{"compound": "Hf3PtSe8", "space_group": "No. 164", "system": "-3% isotropic strain within the (0001) plane", "method": "r2SCAN+D3(BJ)", "strain normal to the (0001) plane [%]": 1.879}
{"compound": "In7GaTe3Se5", "space_group": "No. 156", "system": "-1.5% isotropic strain within the (0001) plane", "method": "HSE06+D3", "strain normal to the (0001) plane [%]": 0.999}
{"compound": "In7NAs6", "space_group": "No. 160", "system": "-0.8% isotropic strain within the (0001) plane", "method": "r2SCAN", "strain normal to the (0001) plane [%]": 0.477}
{"compound": "PbHfS3", "space_group": "R3c", "system": "-2.4% biaxial strain in the (0001) plane", "method": "HSE06", "strain normal to the (0001) plane [%]": 2.841}
{"compound": "PbCdSnTe3", "space_group": "No. 156", "system": "+3.6% isotropic strain within the (0001) plane", "method": "r2SCAN", "strain normal to the (0001) plane [%]": -3.875}
{"compound": "Mg6Rh2Pt", "space_group": "No. 164", "system": "+2% isotropic strain within the (0001) plane", "method": "r2SCAN", "strain normal to the (0001) plane [%]": -1.048}
{"compound": "BaSrIrMg", "space_group": "No. 160", "system": "-1.2% isotropic strain within the (0001) plane", "method": "r2SCAN", "strain normal to the (0001) plane [%]": 0.848}
{"compound": "Sb2Si3S9", "space_group": "No. 176", "system": "+2% isotropic strain within the (0001) plane", "method": "r2SCAN+D3(BJ)", "strain normal to the (0001) plane [%]": -1.799}
{"compound": "AgNiS2", "space_group": "P63/mmc", "system": "+2.25% biaxial strain in the (0001) plane", "method": "r2SCAN", "strain normal to the (0001) plane [%]": -0.948}
{"compound": "TiNBr", "space_group": "No. 166", "system": "-0.75% isotropic strain within the (0001) plane", "method": "r2SCAN+D3(BJ)", "strain normal to the (0001) plane [%]": 0.473}
{"compound": "TiCu2Al", "space_group": "No. 194", "system": "-0.75% isotropic strain within the (0001) plane", "method": "r2SCAN", "strain normal to the (0001) plane [%]": 0.422}
{"compound": "MgZn6Se5Te2", "space_group": "No. 160", "system": "+1.6% isotropic strain within the (0001) plane", "method": "r2SCAN", "strain normal to the (0001) plane [%]": -1.000}